DFT results

orthorhombic Sr2CuO3 (distrontium copper trioxide) (Immm, orthorhombic), under biaxial strain of +2.4% in the (001) plane, other dimensions fixed | HSE12 (remark: without LO-TO splitting) | ω_max(Γ): 491 1/cm
CoAs2O6 (P-31m) | HSE06 (remark: not the ground state; without LO-TO splitting) | ω_max(Γ): 762 1/cm
monoclinic AlSi2Zr2 (C2/c, monoclinic) | PBEsol (remark: without LO-TO splitting) | ω_max(Γ): 441 1/cm
rhombohedral ClSi2 (R-3m, rhombohedral) | rev-vdW-DF2 (remark: without LO-TO splitting) | ω_max(Γ): 564 1/cm
B19 TiPd (Pmma) | HSE06 (remark: without LO-TO splitting) | ω_max(Γ): 245 1/cm
ZnLa2SiO6 (R-3) | r2SCAN (remark: without LO-TO splitting) | ω_max(Γ): 761 1/cm
tetragonal F4HgSr (P4/mmm, tetragonal) | BLYP (remark: without LO-TO splitting) | ω_max(Γ): 371 1/cm
cubic Ag7Ir (Fm-3m, cubic) | HSE06 (remark: without LO-TO splitting) | ω_max(Γ): 179 1/cm